compound, space group, case, method, remark, result
IrPtNiAl3, P4mm, -, LDA, -, mean atomic volume 12.8 Å^3/atom
Co2NiPd, "P4mm, #99", -, AM05, -, D(E) averaged from about 0.2 eV below to about 0.2 eV above E_F 1.052 states/eV per atom; average v_F 3.252 10⁵ m/s; spin polarisation near the Fermi level -66.03 %; maximum local spin moment 1.736 μB
Ga2InN4Y, "I-4, #82", -, DD-RSH-CAM, -, calculated E_g^dir 2.884 eV
AsBGaN, "Amm2, #38", -, vdW-DF, -, calculated E_g^dir 1.897 eV
B8NbV, "C2/m, #12", -, r2SCAN, -, mean atomic volume 8.5 Å^3/atom
ordered Cs0.25Rb0.75NaSe0.5Te0.5, "I4mm, #107", -, PBEsol, -, formation enthalpy -1.04 eV atom⁻¹
Mg2Sc2Zr, I4/mmm, -, r2SCAN, -, D(E) averaged from about 0.2 eV below to about 0.2 eV above E_F 0.782 states/eV per atom; free-carrier plasma energy averaged over all directions 3.358 eV; intraband plasma frequency ω_p (E ∥ ab) 3.872 eV; Drude ħω_p (c-axis component) 1.961 eV; ρ_0λ averaged over transport directions 17.13 10⁻¹⁶ Ω m²; resistivity–mean free path product in the basal plane 13.26 10⁻¹⁶ Ω m²
AlB8Hf2Ta, "P6/mmm, #191", -, PBEsol, -, electrical resistivity at 300 K 13.1 micro-ohm cm
Cr2WRh9, P-3m1, -, PBEsol, without LO-TO splitting, highest-frequency Γ mode without LO–TO splitting 267 1/cm
Pd7Ti, "Fm-3m, #225", ε_biax = -1.5% in the (001) plane, EAM (force field), -, strain energy 2.630 meV/atom; mean biaxial stress (tension positive) -1.938 GPa
AsCl5Fr2, "I4mm, #107", ε_biax = +1.5% in the (001) plane, PBEsol, -, low-frequency dielectric constant 7.1
Ba2Bi2O2S3, "C2/m, #12", ε_biax = -2.25% in the (100) plane, r2SCAN, -, cell length a 13.79 angstrom; lattice parameter b 3.988 angstrom; c lattice constant 9.617 angstrom; ρ 6.241 g/cm3; nearest-neighbor distance averaged over all atoms 2.432 angstrom; minimum first-shell distance around O 2.064 angstrom
GeSi5, "I-4m2, #119", -, LDA, doubtful: it includes the strain energy of another functional's geometry, formation enthalpy 0.01 eV atom⁻¹
OSe3Si2, "C2, #5", -, r2SCAN, -, average electron effective mass 0.58 m₀
N3Nb3SbTa, "Cm, #8", -, r2SCAN, -, average distance from the Sb site to its 6 nearest neighbors 2.954 angstrom
Ti4CuZn, P4/mmm, -, r2SCAN, -, mean atomic volume 15.6 Å^3/atom
Nb6PdTa, "I4/mmm, #139", -, TM, -, D(E) averaged from about 0.2 eV below to about 0.2 eV above E_F 0.809 states/eV per atom
As2Ca2Sr, "P-3m1, #164", -, r²SCAN+D3(BJ)-ATM, -, low-frequency dielectric constant 12.8
SiTe2, "I-42d, #122", -0.8% axial strain in the [001] direction, r2SCAN, without LO-TO splitting, highest-frequency Γ mode without LO–TO splitting 378 1/cm
Ag3HfNaS4, "P-43m, #215", -, r2SCAN, -, orientationally averaged effective hole mass (harmonic average) 0.770 m₀
CoAlRuCu, I4/mmm, -, PET-OMat-S (machine-learned potential), -, formation enthalpy -0.17 eV atom⁻¹
CdO6Ta2, "C2/m, #12", -, r2SCAN, doubtful, average electron effective mass 1.51 m₀
AsBSi2, "I-42d, #122", -, PBEsol, -, G_H 84.02 GPa; Hill-averaged Young's modulus 201.5 GPa; c11 197.8 GPa; c12 68.33 GPa; c13 69.83 GPa; c33 192.2 GPa
ordered WSe1.5Te0.5, "P-6m2, #187", -, PBEsol+SOC, -, orientationally averaged effective hole mass (harmonic average) 0.669 m₀